First-principles data

Within PBEsol, BaPdCdGa$_2$ (P4/nmm, #129) is found to have a density ρ of 7.335 g/cc, a nearest-neighbor distance averaged over all atoms of 2.788 angstrom, a unit cell dimension a of 4.533 angstrom, a length of lattice vector c of 10.92 angstrom and a mean distance between the barium site and the 17 closest atoms of 3.520 angstrom.
Within PET-OMAD-S (machine-learned potential), Pt$_3$NiSi$_4$ (Pm, #6) (+2% biaxial strain in the (001) plane, other dimensions held) is found to have a strain energy per atom of 13.88 meV/atom and a mean biaxial stress (tension positive) of 7.453 GPa.